{"compound": "Au2InSb3", "space_group": "Imm2, no. 44", "method": "DFT-PBE", "N(E) within ~0.2 eV of EF [states/eV per atom]": 0.467}